{"formula": "CuPt-ordered InP0.5As0.5", "case": "+3% biaxial strain in the (10-10) plane", "xc": "GFN1-xTB (tight binding)", "E_strain [meV/atom]": 13.07, "average in-plane stress (tensile positive) [GPa]": 2.556}